Zr2CSb (space group No. 166) by HSE06 → calculated bandgap 0.00 eV
TiCuSi2 (space group No. 129) by HSE06 → mean atomic volume 13.6 Å³/atom
Ba3NBi (space group P63/mmc) by PET-OMAD-S+D3(BJ) (machine-learned potential) → mean atomic volume 31.1 Å³/atom
Au3AgZn4 (space group R-3m), +2.25% shear strain between [0001] and [11-20] by r2SCAN → ⟨dNN⟩ 2.685 Å, shortest Zn–neighbor distance in the first coordination shell 2.672 Å, largest Zn–ligand distance in the first coordination shell 3.179 Å
HfZrRh2As2 (space group No. 160) by PBEsol → C13 115.8 GPa, C33 264.6 GPa, C44 56.63 GPa, Poisson's ratio νH in the Hill approximation 0.333, longitudinal sound speed in the polycrystalline material 5.121 km s⁻¹, isotropic aggregate VS 2.566 km s⁻¹
RbGeSbBr6 (space group No. 149), uniaxial strain ∥ [0001]: +2%, transverse dimensions constant by PBEsol (remark: without LO-TO splitting) → top zone-centre optical mode 190 cm⁻¹
Cu2CdSiS2Te2 (space group No. 5) by HSE06 → calculated minimum vertical band gap 1.663 eV
Fe4RuIrAl6 (space group No. 139) by PBEsol → crystal density 7.733 g/cm3, ⟨dNN⟩ 2.494 Å, lattice parameter along the a axis 4.117 Å, c-axis lattice parameter 17.20 Å, Ir–neighbour distance averaged over the 14 closest atoms 2.712 Å, Ru–neighbour distance averaged over the 14 closest atoms 2.712 Å
CdHgSeTe (space group Pm), -1.6% uniaxial strain along [001] by MACE-MPA-0 (machine-learned potential) → wavenumber of the lowest-lying optical phonon at the Brillouin zone centre (negative if imaginary) 21.16 cm⁻¹
Ca4CdCuO6 (space group No. 12) by r2SCAN → mean atomic volume 13.3 Å³/atom
PtPd5As (space group P4/mmm) by PBEsol → wavenumber of the lowest-lying optical phonon at the Brillouin zone centre (negative if imaginary) 90.80 cm⁻¹, basal-plane resistivity due to electron-phonon scattering at 300 K 9.911 micro-ohm cm, phonon-limited electrical resistivity ρc at 300 K 16.69 micro-ohm cm, dimensionless electron–phonon coupling λel-ph 0.212, electronic mean free path at T = 300 K 11.09 nm
RuCo2Ag (space group No. 156), external pressure of 3 GPa by PET-OMat-S (machine-learned potential) (remark: without LO-TO splitting) → top zone-centre optical mode 286 cm⁻¹
ZnCd3Te3S (space group No. 8) by r2SCAN → crystal density 5.515 g/cm3, ⟨dNN⟩ 2.554 Å, lattice parameter along the a axis 8.854 Å, b-axis length 8.907 Å, c-axis lattice parameter 7.617 Å, conventional-cell β 125.0 degrees
SbI3Br2Cl6 (space group No. 2), external pressure of 1.5 GPa by DD-RSH-CAM → calculated bandgap 2.67 eV
Nb2CuC (space group No. 166) by PBEsol → C13 131.5 GPa, C33 244.7 GPa, C44 95.79 GPa, Poisson's ratio νH in the Hill approximation 0.290, longitudinal sound speed in the polycrystalline material 6.251 km s⁻¹, isotropic aggregate VS 3.401 km s⁻¹
Be2Mg2STe3 (space group No. 25) by BLYP+D4 → bulk modulus K 53 GPa
La2Cr2O3S2 (space group No. 139) by r2SCAN (remark: not the ground state) → wavenumber of the lowest-lying optical phonon at the Brillouin zone centre (negative if imaginary) 66.10 cm⁻¹
MgIr3 (space group No. 44) by HSE06 → mean atomic volume 14.2 Å³/atom
ThCr2Si2-type GdIr2Si2 by PET-OMat-S (machine-learned potential) → mean atomic volume 16.9 Å³/atom
Zr3Sc3Ru2Pd4 (space group No. 139), biaxial ε∥ = -1.6%, (110) plane by r2SCAN → perpendicular strain ε⊥ along the (110) normal 1.368 %
RbKMg2As2 (space group No. 99), using the RbKMg2P2 cell parameters by MS2 → calculated minimum vertical band gap 2.003 eV
Li5InO4 (space group No. 12) by r2SCAN → ⟨d⟩ from the In site to its 4 NNs 2.083 Å
Na2GeBr4 (space group No. 65), using the Na2SnBr4 cell parameters by r2SCAN → ⟨dNN⟩ 2.892 Å, ⟨d⟩ from the Ge site to its 6 NNs 2.857 Å
GaNbO4 (space group No. 216), uniaxial [110] strain of -0.75% by r2SCAN → strain energy per atom 0.236 meV atom⁻¹, uniaxial stress (+ tensile, − compressive) -0.402 GPa
Ca3Pd2Au (space group P4/mmm) by vdW-DF (remark: doubtful: it includes the strain energy of another functional's geometry) → E_form -0.84 eV atom⁻¹
Ba4Pt4Zn3Cd (space group No. 44) by r2SCAN → DOS near EF (about ±0.4 eV) 0.432 states/eV per atom, ω_max(Γ) of the simulation cell 192.6 cm⁻¹, excess enthalpy over a mechanical mixture of P63/mmc BaPtZn and P63/mmc BaPtCd 4.538 meV atom⁻¹
Ca3Hf3Sb2P4 (space group No. 2) by r2SCAN+SOC (remark: doubtful: it includes the strain energy of another functional's geometry) → E_form -1.22 eV atom⁻¹
GeTe2 (space group No. 164) by LDA → DOS near EF (about ±0.2 eV) 0.557 states/eV per atom
MnGa2Al6 (space group No. 189) by PET-OMat-S (machine-learned potential) → wavenumber of the lowest-lying optical phonon at the Brillouin zone centre (negative if imaginary) 70.40 cm⁻¹
Ag2CdGeSe2Te2 (space group C2) by PBEsol (remark: without LO-TO splitting) → top zone-centre optical mode 248 cm⁻¹
Ag2ZnSiS2Se2 (space group No. 42) by PBEsol → isotropic aggregate VS 1.996 km s⁻¹, θD from elastic constants 239.6 K
MgHg3S4 (space group No. 121) by mBJ → electron effective mass 0.20 m_e